antarcticite (CaH12O6Cl2), nitrogen-for-oxygen substitution (N_O) (3-fold site), sublattice concentration 1/12
functional: PBEsol+SOC
total magnetic moment per cell: 1 μB
maximum local spin moment: 0.613 μB
maximum on-site orbital magnetic moment (absolute value): 0.000 μB

SnGeO4 (Cmmm), boron-for-germanium substitution (B_Ge), sublattice concentration 1/8
functional: r²SCAN
total magnetic moment per cell: 1 μB
maximum local spin moment: 0.362 μB

Rb3AuI2 (I4/mmm), neutral hydrogen at an interstitial site (H_i), periodic cell with 30 atoms
functional: PBEsol
total magnetic moment per cell: 1 μB
maximum local spin moment: 0.136 μB

BaNi2Sn2O7 (I4/mmm), neutral vacancy on the tin sublattice (V_Sn), periodic cell with 24 atoms
functional: HISS
remark: not the ground state
total magnetic moment per cell: 4 μB
maximum local spin moment: 1.070 μB

rubidium hexatitanate (C2/m), neutral vacancy on the titanium sublattice (V_Ti) (site 1 of 3), periodic cell with 42 atoms
functional: PBEsol
total magnetic moment per cell: 2 μB
maximum local spin moment: 0.639 μB

Rb2MnF5 (P4/mmm), Ge substituting for Mn, 1 in 4
functional: BEEF-vdW
remark: doubtful: the moment doesn't fit the electron count, so bands are partly filled on this k-mesh
total magnetic moment per cell: 4.453 μB
maximum local spin moment: 4.169 μB

γ′-tetracobalt nitride, magnesium-for-cobalt substitution (Mg_Co) (12-fold site), 6.25% Mg-doped
functional: HSE06
remark: doubtful: the cells may be in different spin or electronic states, so their differences needn't come from the stated change
total magnetic moment per cell: 25.15 μB
maximum local spin moment: 2.141 μB

Pb3SnSe4 (Cmmm), bismuth-for-lead substitution (Bi_Pb) (site 2 of 2), 16.7% Bi-doped
functional: r²SCAN
remark: doubtful
total magnetic moment per cell: 0.154 μB
maximum local spin moment: 0.047 μB